We ran HSE06 on r2SCAN+rVV10 geometries on Ti-doped t-Hf0.5Zr0.5O2 (P42/nmc, 12.5% Ti on cation sites) (in-plane lattice fixed to the polar phase's (001) plane at +2% biaxial strain, most stable orientation of this phase, one Hf14Zr14Ti4O64 special quasirandom structure) (remark: the same calculation in r2SCAN+rVV10 missed its lab check; the tetragonal cell is distorted, and is tetragonal only on average) and found that its energy relative to the polar Pca21 film is -4.7 meV per formula unit.